Calculated properties

ScTiCo2 [P4/mmm]; DFT (PBEsol); atomic volume: 13.6 Å3/atom
Ba2CaRuFe2O9 [P-3m1, no. 164]; PBEsol+U (remark: doubtful: it includes the strain energy of another functional's geometry); ΔE_mix vs. P-3m1 Ba3RuFe2O9 and P-3m1 Ca3RuFe2O9: 9.554 meV per atom
SrPd2GeP [I4mm, no. 107], Cd_Pd, substitution level 1/10; DFT (r2SCAN); density of electronic states g(E) within roughly 0.4 eV on either side of the Fermi level: 0.392 states/eV per atom
Na3LiPo4Se4S4 [C222, no. 21]; hybrid DFT (HSE06); theoretical bandgap: 0.00 eV
Ga6N5P [R3], neutral N vacancy (site 3 of 3), 24-atom cell; DD-RSH-CAM (remark: doubtful: the moment doesn't fit the electron count, so bands are partly filled on this k-mesh); theoretical largest eigenvalue gap in the neighborhood of the Fermi level: 1.745 eV; theoretical gap between the highest occupied and lowest unoccupied levels: 0.000 eV; net spin magnetic moment per cell: 0.750 Bohr magnetons; largest atomic spin magnetic moment: 0.184 Bohr magnetons
BaO6Cl2 [Fdd2, no. 43], (010) surface, 10.0 Å thick layer; r2SCAN+rVV10; IP: 7.36 eV
NiAs-type nickel polonide; r2SCAN-L; density of electronic states g(E) within roughly 0.4 eV on either side of the Fermi level: 0.656 states/eV per atom
W2Ga2Al7, slab cut parallel to the (010) plane, ~12 Å thick, indexed on the ordered crystal's axes; DFT (PBEsol); cell parameter a: 6.572 Å; unit-cell edge length b: 6.993 Å; average nearest-neighbour interatomic distance: 2.607 Å; vertical distance between the top and bottom atoms: 11.86 Å